Calculations on holes in Cd3TeO6 [R-3] with HSE06 with spin–orbit coupling yield a highest power factor over relaxation time (300 K) of 22 ×10¹⁰ W/(m K² s), a highest power factor over relaxation time (600 K) of 29 ×10¹⁰ W/(m K² s) and a highest power factor over relaxation time (900 K) of 31 ×10¹⁰ W/(m K² s).

With HSE06 with spin–orbit coupling, we obtain for holes in rhombohedral Ca3SiO5 [R3m] a Seebeck coefficient at 900 K (doping 1e+18 per cm³) of 744 μV/K, a Seebeck coefficient at 900 K (doping 1e+19 per cm³) of 545 μV/K, a Seebeck coefficient at 900 K (doping 1e+20 per cm³) of 346 μV/K and a Seebeck coefficient at 900 K (doping 1e+21 per cm³) of 136 μV/K.